Simulation summary

DFT (r2SCAN) gives strontium thioaluminate [No. 66] a density of 2.704 g/cc, a mean NN distance of 2.374 Å, a cell length a of 5.927 Å, a b of 10.56 Å, a c-axis lattice parameter of 10.59 Å and a mean bond length at the Sr site for 8-fold coordination of 3.152 Å.
DFT (r2SCAN) gives a strontium-for-barium substitution (SrBa) in BaMgAg2In [No. 119] (1 out of 5) a substitution energy of 0.02 eV.
DFT-PBEsol predicts that a gallium-for-silicon substitution (GaSi) (5-fold site) in La2AuCu4Si3 [No. 21] (1 out of 9) has an average DOS within approximately ±0.4 eV of the Fermi level of 0.458 states/eV per atom.
DFT-PBEsol predicts that a (110)-oriented surface of CaZn [No. 221] (15.3 Å thin film) has an average DOS within approximately ±0.2 eV of the Fermi level of 0.799 states/eV per atom.
PET-OMAD-S+D3(BJ) (machine-learned potential) gives SrHBr2 [No. 6] a G_Hill of 12.39 GPa, an isotropic Young's modulus in the Voigt–Reuss–Hill (VRH) scheme of 32.01 GPa, a maximum phonon frequency at Γ (simulation cell) of 4095 cm-1, a ν_VRH of 0.292, a polycrystalline longitudinal elastic wave velocity v_l of 3.129 km s⁻¹ and a speed of sound (shear waves, polycrystal) of 1.697 km s⁻¹.
GW (G0W0@PBEsol) gives a (110)-oriented surface of zinc-blende indium(III) phosphide (14.5 Å thin film) a calculated smallest valence-to-conduction band gap at the same k-point of 1.633 eV. In experiments on bulk InP (cubic (-43m), F-43m), the band gap is 1.35 eV.
DFT (r2SCAN) gives Ti3TaMn2 [No. 123] a calculated bandgap energy of 0.00 eV.
rVV10 predicts that a cadmium-for-gold substitution (CdAu) in Ca2Pd3AuSi4 [No. 115] (1 out of 4) has an average DOS within approximately ±0.4 eV of the Fermi level of 0.465 states/eV per atom.
DFT (r2SCAN) predicts that a (10-10)-oriented surface of YScIr [No. 189] (6.1 Å thin film) has an average DOS within approximately ±0.2 eV of the Fermi level of 1.102 states/eV per atom.
optB86b-vdW predicts that a (100)-oriented surface of YTaAl [No. 129] (10.1 Å thin film) (remark: doubtful: it includes the strain energy of another functional's geometry) has a surface energy per unit area of 1.78 J/m^2.
DFT (r2SCAN) predicts that a (10-11)-oriented surface of Au4InGa2 [No. 166] (3.6 Å thin film) has a surface energy per unit area of 0.61 J/m^2.
DFT-PBEsol gives Sc3Cu2Ga3 [No. 63] an average DOS within approximately ±0.4 eV of the Fermi level of 0.667 states/eV per atom.
hybrid DFT (HSE06) predicts that Al substituting for Ge (site 3 of 3) in SnGe5Te6 [Pm] (1 in 10) (remark: doubtful: it includes the strain energy of another functional's geometry) has a substitution energy of -0.17 eV.
HISS gives a (10-10)-oriented surface of CoAl6Ge2 [No. 189] (5.7 Å thin film) a work function of 4.40 eV.
hybrid DFT (HSE06) gives a (010)-oriented surface of aluminium telluride [No. 9] (6.3 Å thin film) a mean NN distance of 2.555 Å, a film thickness measured between the outermost atomic centers of 4.427 Å and a shortest interatomic distance d_min of 2.524 Å.
DFT-PBEsol gives an antimony-for-tin substitution (SbSn) (12-fold site) in Mn3Sn2Se2 [No. 166] (1 out of 8) a cell length a of 5.407 Å, a c-axis lattice parameter of 14.03 Å, an average bond length at the dopant site (12 nearest neighbors) of 2.986 Å and a change in cell volume per atom of 0.250 %.